{"formula": "sodium manganese chloride (NaMnCl4)", "sg": "R-3, rhombohedral", "xc": "r2SCAN+U", "atomic volume [Å³/atom]": 25.4}
{"formula": "beryllium rhenium oxide (BeRe2O8)", "sg": "P-3m1, trigonal", "xc": "hybrid DFT (HSE06)", "theoretical minimum direct energy gap [eV]": 5.23}
{"formula": "Mg6MnO8", "sg": "Fm-3m", "xc": "DFT-PBEsol", "frontier d-electron bandwidth W [eV]": 0.40, "t_max (frontier d bands) [eV]": 0.038, "frontier d-level spread [eV]": 0.00}
{"formula": "L-SbOF", "xc": "r2SCAN+rVV10", "enthalpy of formation [eV atom⁻¹]": -1.94}